First-principles data

Calculations on Sr2BN2F (Pnma) with DFT-r2SCAN yield a Pugh ratio (K/G) of 3.26, a longitudinal elastic wave velocity (v$_{l}$) of 5.10 km s⁻¹, a transverse sound velocity of 2.38 km s⁻¹, a Debye velocity of 2.68 km s⁻¹, a T$_{D}$ of 314 K and a κ$_{min}$ of 0.85 W m⁻¹ K⁻¹.
With DFT-r2SCAN, we obtain for orthorhombic SnNi$_{2}$Dy$_{6}$ (Immm) an average Bader volume of Dy of 22.7 Å^3, an average Bader volume of Ni of 24.5 Å^3 and an average Bader volume of Sn of 41.3 Å^3.
Calculations on tetragonal Pt$_{4}$YCaSi$_{4}$ (P4mm) with DFT-r2SCAN yield an ε″ (interband, 0.5 eV) of 54, an ε″ (interband, 0.75 eV) of 43, an ε″ (interband, 1 eV) of 38, an ε″ (interband, 1.25 eV) of 29, an ε″ (interband, 1.5 eV) of 17 and an ε″ (interband, 2 eV) of 9.9.
Calculations on Sc4In5Al2 (P2/m) with DFT-r2SCAN yield a ΔH$_{f}$ of -0.5 eV/atom.
With r²SCAN+U, we obtain for monoclinic MnCaF$_{6}$ (C2/m) a volume of 15 Å³ per atom.
Calculations on trigonal BiCs$_{3}$Sb$_{2}$O$_{6}$ (P$\bar{3}$m1) with DFT-HSE06 yield a calculated E$_{g}$^dir of 2.30 eV, a calculated electronic band gap E$_{g}$ with SOC included of 1.63 eV and a calculated smallest same-k valence-to-conduction gap with SOC of 1.63 eV.
With DFT-r2SCAN, we obtain for KNaYF5 (C2/c) a ΔH$_{f}$ of -3.7 eV/atom.
Calculations on trigonal ScLiP$_{2}$S$_{6}$ (P$\bar{3}$1c) with r²SCAN+rVV10 yield a volume of 21 Å³ per atom.
With DFT-HSE06, we obtain for hexagonal Sc$_{2}$N (P6$_{3}$mc) a max abs(m) in Sc atomic spheres of 0.20 μ_B.
Calculations on monoclinic Zr$_{5}$Hf$_{2}$Sc$_{2}$ (C2/m) with DFT-r2SCAN yield an electric field gradient V$_{zz}$ at Sc of -1.10 ×10²¹ V/m², an EFG asymmetry parameter η at the Sc site of 0.94, an absolute value of eQV_zz/h at the scandium nucleus of 5.86 MHz, a position of the highest-frequency peak in the scandium NQR spectrum of 1.14 MHz, an electric field gradient V$_{zz}$ at Hf of 5.35 ×10²¹ V/m² and an EFG asymmetry parameter η at the Hf site of 0.76.
Calculations on triclinic VSiTe$_{3}$ (P$\bar{1}$) with DFT-HSE06 yield a calculated E$_{g}$^dir of 0.61 eV.
Calculations on ZrTiCo (P21/m) with DFT-r2SCAN yield a mean Bader charge on zirconium atoms of 1.15 e, a mean Bader charge on titanium atoms of 0.71 e and a mean Bader charge on cobalt atoms of -1.86 e.
Calculations on monoclinic AgTl$_{2}$SbCl$_{6}$ (P2$_{1}$/c) with r²SCAN+rVV10 yield an electric field gradient V$_{zz}$ at Tl of -3.09 ×10²¹ V/m², an EFG asymmetry parameter η at the Tl site of 0.79, an electric field gradient V$_{zz}$ at Ag of -1.09 ×10²¹ V/m², an EFG asymmetry parameter η at the Ag site of 0.78, an electric field gradient V$_{zz}$ at Sb of 0.41 ×10²¹ V/m² and an EFG asymmetry parameter η at the Sb site of 0.37.
Calculations on ZnAs2F8 (C2/c) with r²SCAN+rVV10 shifted to the HSE06 gap yield a direct optical absorption onset E$_{onset}$ at 1 μm⁻¹ of 6.56 eV, a calculated absorption onset relative to the band gap of 0.13 eV, a direct optical absorption onset E$_{onset}$ at 10 μm⁻¹ of 6.81 eV, a direct optical absorption coefficient α at λ = 589 nm of 0.00 per μm and a theoretical maximum power conversion efficiency of a 0.5 μm thick solar cell from direct absorption of 0.0 %.
Calculations on monoclinic GaMg$_{3}$Ba (P2$_{1}$/m) with DFT-r2SCAN yield an unscreened plasma energy of the conduction electrons of 3.07 eV, a smallest eigenvalue of the unscreened plasma frequency tensor of 2.02 eV, a position of the lowest plasmon resonance of 10.22 eV, a localized surface plasmon resonance quality factor −ε$_{1}$/ε$_{2}$ at 633 nm of 0.15, a total solar absorptance of an opaque surface of 37 % and a T$_{lum}$ (film thickness 10 nm) of 19 %.
Calculations on rhombohedral Pb$_{8}$InCs$_{5}$ (R$\bar{3}$m) with DFT-r2SCAN yield a cesium 5p occupation number per atom of 6.0, a centroid of the occupied Cs 5p PDOS (E$_{VBM}$ = 0) of -9.99 eV, an indium 5s occupation number per atom of 1.2, a centroid of the occupied In 5s PDOS (E$_{VBM}$ = 0) of -4.91 eV, an indium 5p occupation number per atom of 1.9 and a centroid of the occupied In 5p PDOS (E$_{VBM}$ = 0) of -3.04 eV.